At the r2SCAN+rVV10 level, a free-standing (010) film of 5 cation layers cut from polar orthorhombic (Pmn21) HfO2 (indexed on a 3.4 × 5.1 × 3.8 Å cell, bare) (remark: not checked against measurements) shows a mean metal–ligand bond distance ⟨d⟩ in metal layer 1 numbered from the termination with the higher vacuum level of 2.063 Å, a mean metal–ligand bond distance ⟨d⟩ in metal layer 2 numbered from the termination with the higher vacuum level of 2.111 Å, a mean metal–ligand bond distance ⟨d⟩ in metal layer 3 numbered from the termination with the higher vacuum level of 2.121 Å, a mean metal–ligand bond distance ⟨d⟩ in metal layer 4 numbered from the termination with the higher vacuum level of 2.107 Å and a mean metal–ligand bond distance ⟨d⟩ in metal layer 5 numbered from the termination with the higher vacuum level of 2.034 Å.

At the r2SCAN+rVV10 level, an unsupported 5-cation-layer (110) slab cleaved from ferroelectric o-ZrO$_{2}$ (Pca21) (polar axis along c, clean surfaces) (remark: not checked against measurements) shows a mean metal–ligand bond distance ⟨d⟩ in metal layer 1 numbered from the termination with the higher vacuum level of 2.041 Å, a mean metal–ligand bond distance ⟨d⟩ in metal layer 2 numbered from the termination with the higher vacuum level of 2.149 Å, a mean metal–ligand bond distance ⟨d⟩ in metal layer 3 numbered from the termination with the higher vacuum level of 2.144 Å, a mean metal–ligand bond distance ⟨d⟩ in metal layer 4 numbered from the termination with the higher vacuum level of 2.144 Å and a mean metal–ligand bond distance ⟨d⟩ in metal layer 5 numbered from the termination with the higher vacuum level of 2.075 Å.

At the r2SCAN+rVV10 level, an unsupported 2-cation-layer (111) slab cleaved from ferroelectric o-Hf$_{0.5}$Zr$_{0.5}$O$_{2}$ (Pca21) (spontaneous polarization along c, Hf and Zr on alternating atomic planes, 1 F⁻ per 45 Å² added at the positive surface with an equal number of O exchanged for F at the negative one) (remark: not checked against measurements) shows a ⟨d$_{bond}$⟩ in cation layer 1 from the P+ face of 2.113 Å and a ⟨d$_{bond}$⟩ in cation layer 2 from the P+ face of 2.111 Å.

At the r2SCAN+rVV10 level, a free-standing (100)-cut membrane of rutile-structured TiO$_{2}$ (P42/mnm) comprising 6 cationic layers ((2×2) cell, 3 HCl(ads)/54 Å² on each side) (remark: not checked against measurements; sensitive to the arrangement of H) shows a mean metal–ligand bond distance ⟨d⟩ in metal layer 1 numbered from the termination with the higher vacuum level of 1.987 Å, a mean metal–ligand bond distance ⟨d⟩ in metal layer 2 numbered from the termination with the higher vacuum level of 1.944 Å, a mean metal–ligand bond distance ⟨d⟩ in metal layer 3 numbered from the termination with the higher vacuum level of 1.950 Å, a mean metal–ligand bond distance ⟨d⟩ in metal layer 4 numbered from the termination with the higher vacuum level of 1.950 Å, a mean metal–ligand bond distance ⟨d⟩ in metal layer 5 numbered from the termination with the higher vacuum level of 1.944 Å and a mean metal–ligand bond distance ⟨d⟩ in metal layer 6 numbered from the termination with the higher vacuum level of 1.988 Å.

At the r2SCAN+rVV10 level, an unsupported 12-cation-layer slab model of the (10$\bar{1}$0) surface of α-Al$_{2}$O$_{3}$ (corundum, R$\bar{3}$c) (Miller indices referred to a 4.8 × 4.8 × 13.0 Å cell, 3 HF adsorbed per 62 Å² surface cell on each side) (remark: not checked against measurements) shows a ⟨d$_{bond}$⟩ in cation layer 1 from the surface (both faces averaged) of 1.828 Å, a ⟨d$_{bond}$⟩ in cation layer 2 from the surface (both faces averaged) of 1.883 Å, a ⟨d$_{bond}$⟩ in cation layer 3 from the surface (both faces averaged) of 1.892 Å, a ⟨d$_{bond}$⟩ in cation layer 4 from the surface (both faces averaged) of 1.900 Å, a ⟨d$_{bond}$⟩ in cation layer 5 from the surface (both faces averaged) of 1.900 Å and a ⟨d$_{bond}$⟩ in cation layer 6 from the surface (both faces averaged) of 1.899 Å.

According to r2SCAN+rVV10, a free-standing β-Ga$_{2}$O$_{3}$ ($\bar{2}$01) slab (C2/m phase) with 6 cation layers (indexed on a 12.2 × 3.0 × 5.8 Å cell, 2×1 cell, with 1 × (O replaced by 2 F) on each face per 45 Å² cell) (remark: not checked against measurements) has a ⟨d$_{bond}$⟩ in cation layer 1 from the surface (both faces averaged) of 1.906 Å, a ⟨d$_{bond}$⟩ in cation layer 2 from the surface (both faces averaged) of 1.925 Å and a ⟨d$_{bond}$⟩ in cation layer 3 from the surface (both faces averaged) of 1.931 Å.

At the r2SCAN+rVV10 level, a (10$\bar{1}$0)-cut slab of B4 (wurtzite, P63mc) ZnO with 2 cationic layers and vacuum on both sides (clean surface) (remark: not checked against measurements; the film left that phase as it relaxed, and what it became depends on the search) shows a ⟨d$_{bond}$⟩ in cation layer 1 from the surface (both faces averaged) of 1.903 Å.

According to r2SCAN+rVV10, a free-standing (10-10) film of 3 cation layers cut from wurtzite (P63mc) AlN (bare) (remark: not checked against measurements; it may have no barrier to the lower form; only metastable) has a ⟨d$_{bond}$⟩ in cation layer 1 from the surface (both faces averaged) of 1.838 Å and a ⟨d$_{bond}$⟩ in cation layer 2 from the surface (both faces averaged) of 1.886 Å.